| crystal | symmetry | case | observed | theory | result |
|---|---|---|---|---|---|
| monoclinic Sr₂HfZrO₆ | No. 14 | +1.6% (001) biaxial strain | - | r2SCAN | maximum first-shell bond length around zirconium 2.131 Å; ε_⊥ (normal to the (001) plane) -1.169 % |
| orthorhombic Mg₁₄AlGa | No. 38 | - | - | r2SCAN | DOS near E_F (about ±0.4 eV) 0.359 states/eV per atom |
| dhcp Pd | - | initialized in the P63/mmc phase | Pd (Fm-3m): shear modulus 43 GPa (polycrystal, coarse-grained, fully dense); Pd (fcc, Fm-3m): Young's modulus 115 GPa (293 K, static) | EAM (force field) | arithmetic mean of the Voigt and Reuss shear moduli 35.08 GPa; Young's modulus E in the Hill approximation 99.29 GPa; energy relative to fcc 1.52 meV per atom |
| monoclinic LuAlO₃ | No. 12 | - | - | vdW-DF-cx | calculated bandgap 4.29 eV |
| hexagonal Al₂SeS | No. 187 | - | - | PBE+D3(BJ) | conduction-band effective mass 0.51 m_e |
| hexagonal MnCo | No. 187 | uniaxial [0001] strain of -3% | - | r2SCAN | lattice parameter along the a axis 2.460 Å; c-axis lattice parameter 3.797 Å; volumetric mass density 9.502 g/cm3; ⟨d_NN⟩ 2.371 Å; min. Mn–1NN distance 2.371 Å; maximum first-shell bond length around manganese 2.460 Å |
| hexagonal Lu₂InGaO₆ | No. 187 | - | - | r2SCAN+D4 | calculated direct band gap 2.915 eV |
| MnFe2Pd3Ni6 | Pmm2 | - | - | PBEsol | formation energy from the elements -0.08 eV atom⁻¹ |
| spinel ZnGa₂O₄ | No. 227 | uniaxial [111] strain of +3% | - | HSE06@PBE | calculated bandgap 4.09 eV |
| ZrTa4C5 | R-3m | - | - | PET-OMAD-S (machine-learned potential) | lowest optical phonon frequency at Γ (imaginary shown as negative) 77.82 cm^-1 |
| rhombohedral Y₂ScGaN₄ | No. 166 | same cell size and shape as Y₂ScInN₄ | - | PBE | ⟨d_NN⟩ 2.352 Å; avg. NN distance at the Ga site (6 neighbors) 2.305 Å |
| Si5C3 | Cm | -2.4% biaxial strain in the (001) plane, other dimensions held | - | PBE | DOS near E_F (about ±0.2 eV) 0.114 states/eV per atom |
| orthorhombic SrCu₂O₃ | No. 65 | P = 1.5 GPa | - | PBEsol | cell volume per atom 12.8 Å3/atom |
| tetragonal Ti₅RhAl₁₀ | No. 99 | - | - | PET-OMat-S (machine-learned potential) | lowest optical phonon frequency at Γ (imaginary shown as negative) 83.17 cm^-1 |
| orthorhombic PbTiO₃ | No. 38 | - | PbTiO3 (P4mm): density 7.9 g/cm³ (single crystal) | PBE | volumetric mass density 7.704 g/cm3; ⟨d_NN⟩ 1.982 Å; lattice parameter along the a axis 3.912 Å; length of lattice vector b 5.697 Å; c-axis lattice parameter 5.862 Å; avg. NN distance at the Ti site (6 neighbors) 2.033 Å |
| triclinic Re₃S₄Cl | No. 2 | +1.5% (001) biaxial strain | - | PBE+D3(BJ) | lattice parameter along the a axis 6.439 Å; length of lattice vector b 6.492 Å; c-axis lattice parameter 8.534 Å; volumetric mass density 7.315 g/cm3; ⟨d_NN⟩ 2.385 Å; min. Re–1NN distance 2.328 Å |